DFT results

B on O's site in rutile SnO2 (P42/mnm) (with the pure elements as reservoirs) was studied in HSE06 (remark: not checked against measurements), where its formation energy with Fermi level at valence band top (charge +3) equals -4.11 eV.
The tungsten interstitial in aluminium antimonide (in the growth that favours it most, with chemical potentials relative to the elements of 0 eV for W) was studied in r²SCAN+rVV10 with HSE06 band edges (remark: a lower state may be missing; not checked against measurements), where its formation energy with Fermi level at valence band top (charge +2) equals 3.20 eV, its formation energy with Fermi level at valence band top (charge +1) equals 3.41 eV, its formation energy with Fermi level at valence band top (charge 0) equals 4.05 eV, its formation energy with Fermi level at valence band top (charge -1) equals 5.79 eV, its formation energy with Fermi level at valence band top (charge -2) equals 7.88 eV and its formation energy with Fermi level in mid gap equals 4.05 eV.
A substitutional sulfur dopant in elemental silicon (in the growth that favours it most, with chemical potentials relative to the elements of -1.14 eV for S and 0 eV for Si) was studied in r²SCAN with HSE06 band edges (remark: not checked against measurements), where its formation energy with Fermi level at valence band top (charge +2) equals 1.36 eV, its formation energy with Fermi level at valence band top (charge +1) equals 1.77 eV, its formation energy with Fermi level at valence band top (charge 0) equals 2.60 eV and its formation energy with Fermi level in mid gap equals 2.34 eV.
Within r²SCAN with HSE06 band edges, a gadolinium dopant on a gallium site in IGZO (R3m, rhombohedral) (in the growth that favours it most, with chemical potentials relative to the elements of -7.92 eV for Gd and -3.76 eV for Ga) (remark: the guest's 4f shell is frozen; not checked against measurements) is found to have a formation energy with Fermi level at valence band top (charge 0) of 1.50 eV and a formation energy with Fermi level in mid gap of 1.50 eV.
The manganese interstitial in monoclinic zirconium oxide (P2_1/c, monoclinic) (in the growth that favours it most, with chemical potentials relative to the elements of 0 eV for Mn) was studied in r²SCAN with HSE06 band edges (remark: a lower state may be missing; the defect may not keep this charge in a larger cell; not checked against measurements), where its formation energy with Fermi level at valence band top (charge -3) equals 18.50 eV.
Within r²SCAN with HSE06 band edges, a silver dopant on an aluminum site in ordered In0.25Al0.75P (P-43m, cubic) (an ordered alloy, in the growth that favours it most, with chemical potentials relative to the elements of 0 eV for Ag and -1.42 eV for Al) (remark: the defect may not keep this charge in a larger cell; not checked against measurements) is found to have a formation energy with Fermi level at valence band top (charge +2) of 2.33 eV.
A cadmium dopant on an indium site in indium(III) phosphide (in the growth that favours it most, with chemical potentials relative to the elements of -0.04 eV for Cd and -0.47 eV for In) was studied in r²SCAN+rVV10 with HSE06 band edges + a hydrogenic model with r²SCAN's band mass (remark: not checked against measurements), where its formation energy with Fermi level at valence band top (charge 0) equals 1.08 eV.
Within HSE06, a sulfur dopant on an oxygen site in YAG (yttrium aluminum garnet) (Ia-3d, cubic) (with the pure elements as reservoirs) (remark: an unsure finite-size correction; not checked against measurements) is found to have a formation energy with Fermi level at valence band top (charge +6) of -4.72 eV.
Within r²SCAN with HSE06 band edges, Sc on Hf's site in HfO2 (Pca21) (in the growth that favours it most, with chemical potentials relative to the elements of -8.01 eV for Sc and -9.15 eV for Hf) (remark: not checked against measurements) is found to have a formation energy with Fermi level at valence band top (charge +1) of 0.89 eV, a formation energy with Fermi level at valence band top (charge -1) of 2.52 eV and a formation energy with Fermi level in mid gap of -0.52 eV.
The tungsten interstitial in aluminium nitride (in the growth that favours it most, with chemical potentials relative to the elements of 0 eV for W) was studied in r²SCAN with HSE06 band edges (remark: a lower state may be missing; the defect may not keep this charge in a larger cell; an unsure finite-size correction; not checked against measurements), where its formation energy with Fermi level at valence band top (charge +6) equals 1.73 eV.
An oxygen dopant on a selenium site in gamma-indium(II) selenide (R3m, rhombohedral) (on the 3a site with 3 In neighbours at a mean 2.65 Å, in the growth that favours it most, with chemical potentials relative to the elements of -3.19 eV for O and -1.31 eV for Se) was studied in r²SCAN+rVV10 with HSE06 band edges (remark: the defect may not keep this charge in a larger cell; not checked against measurements), where its formation energy with Fermi level at valence band top (charge -1) equals 2.72 eV.
The silicon interstitial in hexagonal cadmium(II) sulfide (in the growth that favours it most, with chemical potentials relative to the elements of 0 eV for Si) was studied in r²SCAN+rVV10 with HSE06 band edges (remark: a lower state may be missing; an unsure finite-size correction; not checked against measurements), where its formation energy with Fermi level at valence band top (charge +3) equals -0.46 eV.
Within r²SCAN with HSE06 band edges, an arsenic dopant on a fluorine site in alpha-aluminum trifluoride (in the growth that favours it most, with chemical potentials relative to the elements of 0 eV for As and -4.75 eV for F) (remark: not converged with the cell's size; an unsure finite-size correction; not checked against measurements) is found to have a formation energy with Fermi level at valence band top (charge +4) of -11.23 eV, a formation energy with Fermi level at valence band top (charge +3) of -8.10 eV and a formation energy with Fermi level at valence band top (charge +2) of -4.61 eV.
Within r²SCAN with HSE06 band edges, an indium dopant on a calcium site in calcium difluoride (Fm-3m, cubic) (in the growth that favours it most, with chemical potentials relative to the elements of 0 eV for In and -5.21 eV for Ca) (remark: a lower state may be missing; an unsure finite-size correction; not checked against measurements) is found to have a formation energy with Fermi level at valence band top (charge -5) of 44.65 eV.
Within r²SCAN with HSE06 band edges, the palladium interstitial in C-type yttrium(III) oxide (in the growth that favours it most, with chemical potentials relative to the elements of 0 eV for Pd) (remark: a lower state may be missing; an unsure finite-size correction; not checked against measurements) is found to have a formation energy with Fermi level at valence band top (charge +4) of -3.29 eV and a formation energy with Fermi level at valence band top (charge +3) of -2.50 eV.
A ruthenium dopant on an aluminum site in ordered Sc0.125Al0.875N (Cm, monoclinic) (an ordered alloy, on the 2a site with 4 N neighbours at a mean 1.91 Å, in the growth that favours it most, with chemical potentials relative to the elements of 0 eV for Ru and -2.23 eV for Al) was studied in r²SCAN with HSE06 band edges (remark: the host itself is unstable; the chemical potentials are unsure; the defect may not keep this charge in a larger cell; an unsure finite-size correction; not checked against measurements), where its formation energy with Fermi level at valence band top (charge +4) equals -0.07 eV.